Crystal; Symmetry; System; Method; Result
MnVTe₃; #11; -; r2SCAN meta-GGA; bulk elastic modulus 42 GPa
ZnBe2Te3; Imm2; (010) surface; r2SCAN+rVV10; surface energy 0.51 J m⁻²